Computed values

[the study of doping limits (r²SCAN+rVV10, against HSE06's band edges)] Bi2SeS2 [R-3m]: p-type doping limit relative to the valence band maximum = 0.37 eV, depth of the n-type pinning level below the bottom of the conduction band = -0.18 eV